| Formula | Space group | System | Method | Remark | Result |
|---|---|---|---|---|---|
| chalcopyrite BeSiAs2 | - | - | MACE-MPA-0+D3(BJ) (machine-learned potential) | - | mean atomic volume 18.7 Å3/atom |
| Y2CF2 | P-3m1, #164 | (11-20) slab, 5.4 Å thick layer | WC | doubtful: it includes the strain energy of another functional's geometry | surface energy 1.80 J/m^2 |
| Sc8C2N3 | C2/m, #12 | - | DFT (r2SCAN) | doubtful: the average over energy may be far from the value at the Fermi level itself, and can even change the other way | DOS near E_F (about ±0.4 eV) 0.413 states/eV per atom |
| MgIrCoAl | F-43m, #216 | - | PBEsol+DMFT | - | largest long-lived d-shell local moment in the paramagnetic state 0.243 μ_B; maximum short-time (τ = 0) d-shell moment 1.373 μ_B; quasiparticle mass enhancement factor m*/m_b 1.425 |
| HfTiN2 | P63/mmc | neutral Ti-on-Hf antisite, 32-atom cell | MS1 | - | DOS near E_F (about ±0.4 eV) 0.173 states/eV per atom |
| SrRuSi3 | I4mm, #107 | (100) slab, 6.3 Å thick layer | DFT (PBEsol) | - | surface energy 1.18 J/m^2 |
| Cs2SiH6 | Fm-3m, #225 | (110) slab, 8.9 Å thick layer | hybrid DFT (HSE06) | - | distance between the top and bottom atomic planes of the slab 8.135 angstrom; separation of the closest pair of atoms 1.583 angstrom |
| TiNbCSn | P-3m1 | neutral Nb-on-Ti antisite, 32-atom cell, from the pure elements | PET-OMat-S (machine-learned potential) | - | formation energy 0.54 eV |